Computed values

Ir2Si3Te3 (R-3, no. 148) was studied in r²SCAN+rVV10, where its volume equals 21.5 Å³ per atom.

Pt2Al3Si (P4/nmm, no. 129) was studied in DFT (r2SCAN), where its volume equals 16.8 Å³ per atom.

LiMnFeIrPt2 (P4/mmm) was studied in DFT (r2SCAN), where its volume equals 13.9 Å³ per atom.

Within DFT (r2SCAN), MgAl3GeN5 (Pc, no. 7) is found to have a volume of 10.9 Å³ per atom.

RaTe3 (P4_2/ncm, no. 138) was studied in r²SCAN+rVV10, where its volume equals 37.9 Å³ per atom.

Within DFT-PBEsol, Co5Rh6Al5 (Pmma, no. 51) is found to have a volume of 12.4 Å³ per atom.

Within r²SCAN+U, ZnNi2ZrO5 (Pmma, no. 51) is found to have a volume of 11.1 Å³ per atom.

Al6B (Pmmm, no. 47) (no spin) was studied in DFT (r2SCAN), where its volume equals 14.6 Å³ per atom.

Within r²SCAN+rVV10, BiSbS (C2/m) is found to have a volume of 28.9 Å³ per atom.

Within DFT (r2SCAN), Ge2C (Cmmm, no. 65) is found to have a volume of 19.0 Å³ per atom.

Sr2AlGeRu2O10 (Pc, no. 7) was studied in r²SCAN+U, where its volume equals 12.8 Å³ per atom.

TiMnP (Pnma) was studied in DFT (r2SCAN), where its volume equals 12.9 Å³ per atom.